DFT results

| Crystal | Space group | Functional | Difference between the direct and fundamental band gaps (HSE06+SOC) [eV] | Eg(HSE06) − Eg(HSE06+SOC) [eV] |
|---|---|---|---|---|
| KBiZn2Te4 | P-3m1 | HSE06 with spin-orbit coupling | 0.04 | 0.86 |
| trigonal CuScS₂ | P3m1 | HSE06 with spin-orbit coupling | 0.79 | 0.00 |
| hexagonal LiSr₂AuP₂ | P-6m2 | HSE06 with spin-orbit coupling | 0.00 | 0.01 |
| MoTeSe | P-6m2 | HSE06 with spin-orbit coupling | 0.00 | 0.19 |
| CuGaSnSe4 | I-4 | HSE06 with spin-orbit coupling | 0.00 | 0.10 |
| orthorhombic TlLuMg₃S₅ | Pmm2 | HSE06 with spin-orbit coupling | 0.32 | 0.41 |
| Cs3AuC4 | R-3m | HSE06 with spin-orbit coupling | 0.02 | 0.07 |
| cubic Li₂BaPbF₆ | Fm-3m | HSE06 with spin-orbit coupling | 0.00 | 0.78 |
| trigonal Li₃LaSb₂ | P-3m1 | HSE06 with spin-orbit coupling | 0.72 | 0.17 |
| Na2ZnSnS4 | I-4 | HSE06 with spin-orbit coupling | 0.00 | 0.00 |
| demicheleite-(Cl) (BiSCl) | - | HSE06 with spin-orbit coupling | 0.09 | 0.67 |
| AgGaTe2 | P-4m2 | HSE06 with spin-orbit coupling | 0.00 | 0.25 |
| rhombohedral NaAcS₂ | R-3m | HSE06 with spin-orbit coupling | 0.26 | 0.02 |
| tetragonal CsSrBi | P4/nmm | HSE06 with spin-orbit coupling | 0.00 | 0.39 |
| LiBaSb | P-62m | HSE06 with spin-orbit coupling | 0.00 | 0.12 |
| orthorhombic BaCu₂Se₂ | - | HSE06 with spin-orbit coupling | 0.00 | 0.05 |